First-principles data

compound & space group & system & theory & remark & result & measured \\
\hline
ordered Mg0.5Zn0.5O & P-6m2, no. 187 & -3% equibiaxial strain in (0001), other strain components zero & PBE & - & hole conductivity effective mass (directional harmonic mean) 1.014 m_e & - \\
hexagonal La2O3 & P-3m1, no. 164 & ε = -3.6% along [0001], all other strain components zero & LAK & doubtful & hole conductivity effective mass (directional harmonic mean) 1.872 m_e & - \\
O2SnZn & I-42d, no. 122 & - & AM05 & doubtful: the gap is so narrow that the bands may be inverted & hole conductivity effective mass (directional harmonic mean) 1.590 m_e & - \\
GeC & R-3m & +2.4% uniaxial strain along [0001] & PBE+D3 & - & hole conductivity effective mass (directional harmonic mean) 0.307 m_e & - \\
CdCO3 & R-3c & on the lattice of ZnCO3 & PBE & - & hole conductivity effective mass (directional harmonic mean) 1.407 m_e & - \\
zinc-blende CdS & F-43m & -0.75% biaxial strain in the (111) plane & GLLB-SC & - & hole conductivity effective mass (directional harmonic mean) 0.380 m_e & unstrained CdS (wurtzite, zincblende): hole mass = 0.8 m_e (300 K) \\
BGaP2 & P3m1, no. 156 & ε_biax = +2.4% in the (0001) plane & PBEsol & - & hole conductivity effective mass (directional harmonic mean) 0.313 m_e; energy difference ΔE with respect to the unstrained lattice 13.65 meV/atom; average in-plane stress (tensile positive) 5.651 GPa & - \\
LiS2Sc & R-3m, no. 166 & at 4 GPa & PBEsol & - & hole conductivity effective mass (directional harmonic mean) 0.619 m_e & - \\
zinc-blende AlP & - & at 6 GPa & WC & - & hole conductivity effective mass (directional harmonic mean) 0.359 m_e & - \\
scheelite-type CaMoO4 & I41/a, no. 88 & - & LDA & doubtful & hole conductivity effective mass (directional harmonic mean) 2.006 m_e & - \\
BrLiO3 & R3m, no. 160 & - & r2SCAN & - & hole conductivity effective mass (directional harmonic mean) 1.053 m_e & - \\
periclase (MgO) & - & +0.8% [001] uniaxial strain & PBE & - & hole conductivity effective mass (directional harmonic mean) 0.859 m_e & - \\
Br4K2Pd & P4/mmm, no. 123 & +1% [001] uniaxial strain & LDA & doubtful & hole conductivity effective mass (directional harmonic mean) 2.619 m_e & - \\
CNaOP & R3m, no. 160 & - & PBEsol & - & hole conductivity effective mass (directional harmonic mean) 1.270 m_e & - \\
AlSb & F-43m & +0.75% uniaxial strain along [111] & PBE+D3(BJ) & - & hole conductivity effective mass (directional harmonic mean) 0.182 m_e & unstrained AlSb (zincblende, F-43m): hole mass = 0.4 m_e (300 K) \\
CaF6Si & Fm-3m, no. 225 & - & PBEsol & doubtful & hole conductivity effective mass (directional harmonic mean) 4.688 m_e & - \\
cubic AsB & - & ε_biax = -0.8% in the (111) plane & MS2 & - & hole conductivity effective mass (directional harmonic mean) 0.256 m_e; energy difference ΔE with respect to the unstrained lattice 2.364 meV/atom; average in-plane stress (tensile positive) -3.256 GPa & - \\
wurtzite AlN & - & +2% equibiaxial strain in (0001), other strain components zero & LAK & - & hole conductivity effective mass (directional harmonic mean) 0.688 m_e; energy difference ΔE with respect to the unstrained lattice 13.08 meV/atom; average in-plane stress (tensile positive) 10.10 GPa & - \\
AlBP2 & P3m1, no. 156 & ε_biax = +1% in the (11-20) plane & LDA & doubtful: the gap is so narrow that the bands may be inverted & hole conductivity effective mass (directional harmonic mean) 0.402 m_e & - \\
Cd2BeSeTe2 & I-4m2 & - & WC & - & hole conductivity effective mass (directional harmonic mean) 0.205 m_e & - \\
cubic GaP & - & ε_biax = -0.8% in the (001) plane & PBEsol & - & hole conductivity effective mass (directional harmonic mean) 0.210 m_e; energy difference ΔE with respect to the unstrained lattice 1.267 meV/atom; average in-plane stress (tensile positive) -1.167 GPa & unstrained GaP (zincblende, F-43m): hole mass = 0.5 m_e (300 K) \\
zinc-blende CdTe & F-43m & - & WC & - & hole conductivity effective mass (directional harmonic mean) 0.132 m_e & hole mass = 0.66 m_e (zincblende) \\
AlGa2PSb2 & I-4m2, no. 119 & - & PBEsol & - & hole conductivity effective mass (directional harmonic mean) 0.111 m_e; Hill-averaged shear modulus GH 34.17 GPa; E_Hill 86.20 GPa; second-order elastic constant C11 112.1 GPa; second-order elastic constant C12 23.14 GPa & - \\
Na2LiF3 & Immm & - & PBE+D3(BJ) & doubtful & hole conductivity effective mass (directional harmonic mean) 2.702 m_e & - \\
cubic F3NaZn & - & - & PBE & doubtful & hole conductivity effective mass (directional harmonic mean) 1.328 m_e & - \\
Al2S4Zn & Fd-3m, no. 227 & - & r2SCAN & - & hole conductivity effective mass (directional harmonic mean) 0.613 m_e & - \\
AsBiMg3 & C2/m, no. 12 & - & PBEsol & doubtful: the gap is so narrow that the bands may be inverted & hole conductivity effective mass (directional harmonic mean) 0.053 m_e & - \\
c-BP & - & -4.5% equibiaxial strain in (111), other strain components zero & WC & - & hole conductivity effective mass (directional harmonic mean) 0.285 m_e & - \\
Al2GaP2Sb & I-4m2, no. 119 & at the lattice parameters of GaAl2P2As & PBEsol & - & hole conductivity effective mass (directional harmonic mean) 0.245 m_e & - \\
C2SiZr & R3m, no. 160 & +1.5% [0001] uniaxial strain & PBEsol+SOC & - & hole conductivity effective mass (directional harmonic mean) 0.720 m_e & - \\
α-N2SZr2 & - & ε_biax = +1% in the (0001) plane & mBJ & - & hole conductivity effective mass (directional harmonic mean) 0.516 m_e & - \\
CuAu-ordered InGaP2 & P-4m2 & -2% biaxial strain in the (001) plane & PBEsol & - & hole conductivity effective mass (directional harmonic mean) 0.165 m_e; Hill-averaged shear modulus GH 40.09 GPa; E_Hill 103.3 GPa; second-order elastic constant C11 145.2 GPa; second-order elastic constant C12 35.35 GPa & - \\